Simulation summary

zirconium ruthenium phosphide Zr$_5$Ru$_{19}$P$_{12}$ [P$\bar{6}$2m] | r²SCAN | D$_{calc}$ 8.90 g/cm^3 | energy above the convex hull of competing phases -13 meV/atom | cohesive energy 6.13 eV/atom | electronic DOS g(E$_F$) 0.46 per eV per atom
intermetallic Hf$_4$NiGa [P4/mcc], (112)-oriented surface | r²SCAN | surface energy σ 2.0 J/m²
Cu5O2(PO4)2 [P-1] | r²SCAN | heat of formation -1.4 eV/atom
cadmium zinc oxide CdZn$_2$O$_3$ [Cc] | HSE06 | net magnetization 0.0 μ_B/atom